{"compound": "I4/mmm Ca4P2O(001) covered by P63/mmc Pm(0001)", "method": "r2SCAN+rVV10", "remark": "this method failed a lab check: work of separation", "interfacial work of separation [J/m^2]": 1.17}
{"compound": "P42/mnm SnO2(100) covered by Fm-3m Ir(110)", "method": "r2SCAN+rVV10", "remark": "this method failed a lab check: work of separation", "interfacial work of separation [J/m^2]": 2.36}
{"compound": "P4/mmm TiAl(001) on Pnnm RuAs2(101)", "method": "r2SCAN+rVV10", "remark": "this method failed a lab check: work of separation", "interfacial work of separation [J/m^2]": 4.63}
{"compound": "R-3m Bi2Se3(0001) covered by P63/mmc Nb4AlC3(0001)", "method": "r2SCAN+rVV10", "remark": "this method failed a lab check: work of separation", "interfacial work of separation [J/m^2]": 2.59}
{"compound": "I-42d CuGaSe2(110) covered by R-3m Ca2AsI(10-11)", "method": "r2SCAN+rVV10", "interfacial work of separation [J/m^2]": 0.492, "shortest nearest-neighbour distance across the interface [Å]": 2.44, "interface dipole potential [eV]": -0.714}
{"compound": "R-3m NaScO2(0001) on P63/mmc MoTe2(0001)", "method": "r2SCAN+rVV10", "interfacial work of separation [J/m^2]": 0.364, "shortest nearest-neighbour distance across the interface [Å]": 3.27, "interface dipole potential [eV]": -2.38}
{"compound": "P4/mbm Hf3Si2(110) on P63/mmc Mg(10-11)", "method": "r2SCAN+rVV10", "interfacial work of separation [J/m^2]": 2.62, "shortest nearest-neighbour distance across the interface [Å]": 2.91, "contact potential difference [eV]": 0.261}
{"compound": "Im-3m W(100) covered by I4/mmm ZrH2(101), fit 4", "method": "r2SCAN+rVV10", "interfacial work of separation [J/m^2]": 3.90, "shortest nearest-neighbour distance across the interface [Å]": 1.79, "contact potential difference [eV]": -0.643}